Computed values

| compound | case | method | remark | result |
|---|---|---|---|---|
| hydrogenated amorphous carbon with 36 atomic percent hydrogen (simulated as C96H54) | one CO molecule, bottleneck of one simulation box, all-C ring of size 23, nearest atom of the unperturbed glass 1.57 Å from the center, minimum guest–host separation r(O···H) = 2.06 Å | transition-state theory on r2SCAN+rVV10 | not checked against measurements; the glass is a bond-switching model; for the intact gas, which may also react with the glass; uncertain by an order of magnitude or more; a real film may be far more permeable | log10 permeability coefficient (mol m⁻¹ s⁻¹ Pa⁻¹) for that cell at 25 °C, dilute gas -44.3; log10 permeability coefficient (mol m⁻¹ s⁻¹ Pa⁻¹) for that cell at 200 °C, dilute gas -33.7; log10 permeability coefficient (mol m⁻¹ s⁻¹ Pa⁻¹) for that cell at 400 °C, dilute gas -28.2 |
| amorphous sp²-bonded BN | one N2 molecule | transition-state theory on rev-vdW-DF2 on r2SCAN+rVV10 geometries | not checked against measurements; the glass is a bond-switching model; for the intact gas, which may also react with the glass; may be too low, as a cell with no path isn't counted; uncertain by an order of magnitude or more; a real film may be far more permeable | 3-cell median of log₁₀ permeability at 25 °C in the dilute limit, with permeability in mol·m/(m²·s·Pa) -44.4; 3-cell median of log₁₀ permeability at 200 °C in the dilute limit, with permeability in mol·m/(m²·s·Pa) -33.7; 3-cell median of log₁₀ permeability at 400 °C in the dilute limit, with permeability in mol·m/(m²·s·Pa) -28.2 |
| amorphous Si44N62H26 (a model of SiN:H at 20 at.% H concentration) | one N2 molecule | transition-state theory on rev-vdW-DF2 on r2SCAN+rVV10 geometries | not checked against measurements; the glass is a bond-switching model; for the intact gas, which may also react with the glass; uncertain by an order of magnitude or more; a real film may be far more permeable | 5-cell median of log₁₀ permeability at 25 °C in the dilute limit, with permeability in mol·m/(m²·s·Pa) -63.8; 5-cell median of log₁₀ permeability at 200 °C in the dilute limit, with permeability in mol·m/(m²·s·Pa) -46.0; 5-cell median of log₁₀ permeability at 400 °C in the dilute limit, with permeability in mol·m/(m²·s·Pa) -36.9 |
| amorphous Al2O3 | one Ar atom, at one cell's bottleneck, in a ring of 6 Al and 6 O atoms, centred 0.88 Å from the nearest atom of the undisturbed glass, closest contact Ar to Al 2.22 Å | transition-state theory on r2SCAN+rVV10 | not checked against measurements; a learned potential made the glass; bonds of the glass change; a lower path may be missing; uncertain by an order of magnitude or more; a real film may be far more permeable | log10 permeability coefficient (mol m⁻¹ s⁻¹ Pa⁻¹) for that cell at 25 °C, dilute gas -106.3; log10 permeability coefficient (mol m⁻¹ s⁻¹ Pa⁻¹) for that cell at 200 °C, dilute gas -72.4; log10 permeability coefficient (mol m⁻¹ s⁻¹ Pa⁻¹) for that cell at 400 °C, dilute gas -55.2 |
| amorphous Si36O75H6 cell representing SiO2 with one OH per six silicon atoms | one H2O molecule, at the bottleneck of one simulation cell, within a ring of 12 Si and 12 O, centered 2.13 Å from the nearest atom of the unperturbed glass, shortest contact H···O 1.93 Å | transition-state theory on r2SCAN+rVV10 | not checked against measurements; the glass is a bond-switching model; a lower path may be missing; uncertain by an order of magnitude or more; a real film may be far more permeable | log10 permeability coefficient (mol m⁻¹ s⁻¹ Pa⁻¹) for that cell at 200 °C, dilute gas -17.6; log10 permeability coefficient (mol m⁻¹ s⁻¹ Pa⁻¹) for that cell at 400 °C, dilute gas -17.0 |
| amorphous SiO2 of ordinary density, built by bond switching | one Kr atom, at one cell's bottleneck, in a ring of 7 Si and 7 O atoms, centred 2.3 Å from the nearest atom of the undisturbed glass, closest contact Kr to O 2.68 Å | transition-state theory on r2SCAN+rVV10 | this method missed its lab check on average over such films; the glass is a bond-switching model; uncertain by an order of magnitude or more; this model of silica is too open, and so too permeable | log10 permeability coefficient (mol m⁻¹ s⁻¹ Pa⁻¹) for that cell at 25 °C, dilute gas -40.1; log10 permeability coefficient (mol m⁻¹ s⁻¹ Pa⁻¹) for that cell at 200 °C, dilute gas -30.6; log10 permeability coefficient (mol m⁻¹ s⁻¹ Pa⁻¹) for that cell at 400 °C, dilute gas -25.8; log10 permeability coefficient (mol m⁻¹ s⁻¹ Pa⁻¹) for that cell at 900 °C, dilute gas -20.9 |
| hydrogenated amorphous silicon carbide (SiC:H) with 42% H (modelled as Si40C44H60) | one triplet O2 molecule | transition-state theory on r2SCAN on r2SCAN+rVV10 geometries | not checked against measurements; the glass is a bond-switching model; the search can miss sites where the gas takes an electron or reacts; uncertain by an order of magnitude or more; a real film may be far more permeable; in some cells the gas is partly an ion, which semilocal DFT favours, or another electronic state may be lower | 5-cell median of log₁₀ permeability at 25 °C in the dilute limit, with permeability in mol·m/(m²·s·Pa) -46.2; 5-cell median of log₁₀ permeability at 200 °C in the dilute limit, with permeability in mol·m/(m²·s·Pa) -34.9; 5-cell median of log₁₀ permeability at 400 °C in the dilute limit, with permeability in mol·m/(m²·s·Pa) -29.0 |
| amorphous SiOCN with 11% H (modelled as Si40O40N18C10H14) | one Ne atom, at one cell's bottleneck, in a ring of 9 Si, 6 N and 3 O atoms, centred 1.61 Å from the nearest atom of the undisturbed glass, closest contact Ne to H 1.99 Å | transition-state theory on r2SCAN+rVV10 | not checked against measurements; the glass is a bond-switching model; uncertain by an order of magnitude or more; a real film may be far more permeable | log10 permeability coefficient (mol m⁻¹ s⁻¹ Pa⁻¹) for that cell at 25 °C, dilute gas -18.8; log10 permeability coefficient (mol m⁻¹ s⁻¹ Pa⁻¹) for that cell at 200 °C, dilute gas -16.9; log10 permeability coefficient (mol m⁻¹ s⁻¹ Pa⁻¹) for that cell at 400 °C, dilute gas -15.9 |
| a-Si:H with 10 at.% H (H12Si108 model) | one H2O molecule, diffusion bottleneck of a single cell, 8-atom Si ring, center 1.77 Å from the nearest atom of the guest-free host, shortest contact d(O–Si) = 1.91 Å | transition-state theory on r2SCAN+rVV10 | not checked against measurements; a learned potential made the glass; bonds of the glass change; for the intact gas, which may also react with the glass; a lower path may be missing; uncertain by an order of magnitude or more; a real film may be far more permeable | log10 permeability coefficient (mol m⁻¹ s⁻¹ Pa⁻¹) for that cell at 200 °C, dilute gas -43.7; log10 permeability coefficient (mol m⁻¹ s⁻¹ Pa⁻¹) for that cell at 400 °C, dilute gas -35.4 |
| a-Si4O5N2 | one H2O molecule, bottleneck geometry for a single cell: centre to nearest atom of the empty glass 1.91 Å, ring composition 6 Si, 1 N and 5 O, shortest guest–glass separation H···O 1.88 Å | transition-state theory on r2SCAN+rVV10 | not checked against measurements; a learned potential made the glass; for the intact gas, which may also react with the glass; uncertain by an order of magnitude or more; a real film may be far more permeable | log10 permeability coefficient (mol m⁻¹ s⁻¹ Pa⁻¹) for that cell at 200 °C, dilute gas -23.5; log10 permeability coefficient (mol m⁻¹ s⁻¹ Pa⁻¹) for that cell at 400 °C, dilute gas -21.1; log10 permeability coefficient (mol m⁻¹ s⁻¹ Pa⁻¹) for that cell at 900 °C, dilute gas -18.4 |
| Si27C18O45H54 model of porous organosilicate glass (SiCOH) with two methyls for every three silicon atoms | one CO2 molecule | transition-state theory on rev-vdW-DF2 on r2SCAN+rVV10 geometries | not checked against measurements; the glass is a bond-switching model; uncertain by an order of magnitude or more; a real film may be far more permeable; in some cells the gas only turns or shifts at the saddle, or the top is approximate, as no saddle converged, or a lower path may be missing, or one of the path's saddles is unconfirmed, so the barrier may be too low | 5-cell median of log₁₀ permeability at 200 °C in the dilute limit, with permeability in mol·m/(m²·s·Pa) -12.2; 5-cell median of log₁₀ permeability at 400 °C in the dilute limit, with permeability in mol·m/(m²·s·Pa) -12.6 |
| borophosphosilicate glass (Si28B6P4O75, B:P:Si = 3:2:14) | one Cl2 molecule | transition-state theory on r2SCAN on r2SCAN+rVV10 geometries | not checked against measurements; the glass is a bond-switching model; may hold only below about 10^5 Pa; uncertain by an order of magnitude or more; a real film may be far more permeable; in some cells a lower path may be missing | 5-cell median of log₁₀ permeability at 25 °C in the dilute limit, with permeability in mol·m/(m²·s·Pa) -49.0 |
| OSG (SiCOH) with one methyl group per Si atom (modeled as Si22C22O33H66) | one HF molecule | transition-state theory on r2SCAN+rVV10 | not checked against measurements; the glass is a bond-switching model; uncertain by an order of magnitude or more; a real film may be far more permeable; in some cells a lower path may be missing, or one of the path's saddles is unconfirmed, so the barrier may be too low, or the top is approximate, as no saddle converged | 5-cell median of log₁₀ permeability at 200 °C in the dilute limit, with permeability in mol·m/(m²·s·Pa) -13.3; 5-cell median of log₁₀ permeability at 400 °C in the dilute limit, with permeability in mol·m/(m²·s·Pa) -13.6 |
| organosilicate glass (SiCOH) with one methyl group to three Si (modelled as Si30C10O55H30) | one Ne atom | transition-state theory on r2SCAN+rVV10 | not checked against measurements; the glass is a bond-switching model; uncertain by an order of magnitude or more; a real film may be far more permeable | 5-cell median of log₁₀ permeability at 25 °C in the dilute limit, with permeability in mol·m/(m²·s·Pa) -15.2; 5-cell median of log₁₀ permeability at 200 °C in the dilute limit, with permeability in mol·m/(m²·s·Pa) -14.5; 5-cell median of log₁₀ permeability at 400 °C in the dilute limit, with permeability in mol·m/(m²·s·Pa) -14.1 |
| amorphous SiBCN (hydrogen content 8 at.%, cell composition Si28B24N54C8H10) | one CO2 molecule | transition-state theory on r2SCAN+rVV10 | not checked against measurements; the glass is a bond-switching model; for the intact gas, which may also react with the glass; may be too low, as a cell with no path isn't counted; uncertain by an order of magnitude or more; a real film may be far more permeable; in some cells the gas reacts beyond the saddle | 3-cell median of log₁₀ permeability at 200 °C in the dilute limit, with permeability in mol·m/(m²·s·Pa) -23.9; 3-cell median of log₁₀ permeability at 400 °C in the dilute limit, with permeability in mol·m/(m²·s·Pa) -21.4 |
| SiOₓ glass (x = 1.5, simulated as Si44O66) | one H2O molecule, at the bottleneck of one simulation cell, within a ring of 7 Si and 5 O, centered 2.29 Å from the nearest atom of the unperturbed glass, shortest contact H···O 1.67 Å | transition-state theory on r2SCAN+rVV10 | not checked against measurements; the glass is a bond-switching model; uncertain by an order of magnitude or more; a real film may be far more permeable | log10 permeability coefficient (mol m⁻¹ s⁻¹ Pa⁻¹) for that cell at 200 °C, dilute gas -18.9; log10 permeability coefficient (mol m⁻¹ s⁻¹ Pa⁻¹) for that cell at 400 °C, dilute gas -17.9; log10 permeability coefficient (mol m⁻¹ s⁻¹ Pa⁻¹) for that cell at 900 °C, dilute gas -16.8 |